Computed values

crystal; case; functional; remark; result
gaseous Hf(NMe2)(OH); name: (dimethylamido)(hydroxo)hafnium; ωB97M-V//ωB97X-D3(BJ); -; "Hf 6s character of the orbital vacated on vertical ionization 65 %; Hf 5d character of the orbital vacated on vertical ionization 28 %; fraction of the vertically ionized orbital outside the occupied free-atom shells 5 %; RMS radius of the vertically ionized orbital 1.9 angstrom"
O interstitial in amorphous In-Zn-O (In:Zn = 2:1); site that forms a peroxide in charge state 0, with one O bonded to In at 2.07 and 2.37 Å and the other to Zn at 2.02 Å and In at 2.26 and 2.28 Å; HISS; "a learned potential made the glass; not checked against measurements, and a related check on crystals missed; a single hole may be bound too weakly; one site in one model; includes a lasting rearrangement of the glass"; "E_CBM - E(-/0) 0.48 eV; E_CBM - E(2-/-) 1.86 eV; E(-/0) - E_VBM 2.28 eV; E(2-/-) - E_VBM 0.89 eV"